Calculated properties

cubic BaSnO3 (Pm-3m), Mn on Sn's site, in the growth that favours it most | r2SCAN with HSE06 band edges (remark: further charges may be stable) | defect formation energy of the 0 charge state for E_F at the valence band edge 0.96 eV
La2SiO4Se (#57), substitutional thulium impurity at the lanthanum site (TmLa), Wyckoff 4c, x = 0.11, y = 0.25, z = 0, in the chemical potential limit that most favors the defect | r2SCAN with HSE06 band edges (remark: further charges may be stable) | defect formation energy of the 0 charge state for E_F at the valence band edge 0.64 eV
MgPdPt2O6 (#65), antisite platinum on the palladium sublattice (PtPd), in equilibrium with the competing phases the host would decompose into | r2SCAN with HSE06 band edges (remark: further charges may be stable) | defect formation energy of the +1 charge state for E_F at the valence band edge 0.50 eV | defect formation energy of the 0 charge state for E_F at the valence band edge 0.01 eV
Ba2MgGe2O7 (#113), substitutional antimony impurity at the germanium site (SbGe), defect formation energy minimized over growth conditions | r2SCAN with HSE06 band edges | defect formation energy of the +1 charge state for E_F at the valence band edge -1.77 eV | defect formation energy of the 0 charge state for E_F at the valence band edge 1.68 eV | defect formation energy of the -1 charge state for E_F at the valence band edge 5.58 eV
CaTi2O5 (#55), calcium-site vacancy (VCa), defect formation energy minimized over growth conditions | r2SCAN with HSE06 band edges (remark: further charges may be stable) | defect formation energy of the +4 charge state for E_F at the valence band edge -0.59 eV | defect formation energy of the +2 charge state for E_F at the valence band edge 1.03 eV
magnesium boron nitride (Mg3BN3) (#123), substitutional manganese impurity at the magnesium site (MnMg), Wyckoff position 1a at (0, 0, 0), chemical potentials most favourable to the defect | r2SCAN with HSE06 band edges (remark: further charges may be stable) | defect formation energy of the +1 charge state for E_F at the valence band edge -1.14 eV
BaIn2O4 (#14), antisite indium on the barium sublattice (InBa), at (0.25, 0.74, 0.31), Wyckoff 4e, for the growth condition that minimizes the defect's E_f | r2SCAN with HSE06 band edges (remark: further charges may be stable) | defect formation energy of the 0 charge state for E_F at the valence band edge 0.91 eV
ringwoodite (magnesium orthosilicate), antisite silicon on the magnesium sublattice (SiMg), defect formation energy minimized over growth conditions | r2SCAN with HSE06 band edges | defect formation energy of the +2 charge state for E_F at the valence band edge -5.52 eV | defect formation energy of the +1 charge state for E_F at the valence band edge -0.02 eV | defect formation energy of the 0 charge state for E_F at the valence band edge 4.72 eV | defect formation energy of the -1 charge state for E_F at the valence band edge 11.46 eV | defect formation energy of the -2 charge state for E_F at the valence band edge 18.66 eV
pyrite-type tin dioxide, substitutional hafnium impurity at the tin site (HfSn), defect formation energy minimized over growth conditions | r2SCAN with HSE06 band edges (remark: further charges may be stable) | defect formation energy of the 0 charge state for E_F at the valence band edge 0.48 eV
PbUO4 (Pbcm), Pb on U's site, in the growth that favours it most | r2SCAN with HSE06 band edges | defect formation energy of the +2 charge state for E_F at the valence band edge 2.85 eV | defect formation energy of the 0 charge state for E_F at the valence band edge 3.77 eV | defect formation energy of the -2 charge state for E_F at the valence band edge 4.37 eV
delafossite AgRhO2, substitutional cadmium impurity at the silver site (CdAg), defect formation energy minimized over growth conditions | r2SCAN with HSE06 band edges (remark: further charges may be stable) | defect formation energy of the +1 charge state for E_F at the valence band edge 0.14 eV
La3ONS2 (C2/m), F on S's site, site 4i at 0.37 0 0.52, in the growth that favours it most | r2SCAN with HSE06 band edges (remark: further charges may be stable) | defect formation energy of the +1 charge state for E_F at the valence band edge -1.74 eV
BaTaF7 (#205), substitutional hafnium impurity at the tantalum site (HfTa), defect formation energy minimized over growth conditions | r2SCAN with HSE06 band edges | defect formation energy of the 0 charge state for E_F at the valence band edge 1.74 eV | defect formation energy of the -1 charge state for E_F at the valence band edge 3.57 eV
Aurivillius-phase calcium bismuth tantalate (#36), antisite calcium on the bismuth sublattice (CaBi), defect formation energy minimized over growth conditions | r2SCAN with HSE06 band edges | defect formation energy of the +2 charge state for E_F at the valence band edge -0.69 eV | defect formation energy of the -1 charge state for E_F at the valence band edge 2.31 eV
wolframite-type indium vanadate (#13), substitutional cobalt impurity at the indium site (Co_In), defect formation energy minimized over growth conditions | r2SCAN with HSE06 band edges (remark: further charges may be stable) | defect formation energy of the +4 charge state for E_F at the valence band edge -0.87 eV | defect formation energy of the +3 charge state for E_F at the valence band edge -1.78 eV | defect formation energy of the +2 charge state for E_F at the valence band edge -0.97 eV
Ag2MgGeO4 (#82), substitutional cobalt impurity at the magnesium site (CoMg), in equilibrium with the competing phases the host would decompose into | r2SCAN with HSE06 band edges (remark: further charges may be stable) | defect formation energy of the +2 charge state for E_F at the valence band edge 0.13 eV | defect formation energy of the +1 charge state for E_F at the valence band edge -0.29 eV